crystal; space group; case; theory; remark; substitutional energy [eV]
tetragonal V5S4; I4/m, No. 87; Ni on the vanadium site (7-fold site), 1 in 15; DFT (PBEsol); -; 1.30
In4GaBAs6; P1; Si substituting for B, 1 in 4; r2SCAN+D3(BJ)-ATM; doubtful: it includes the strain energy of another functional's geometry; -1.38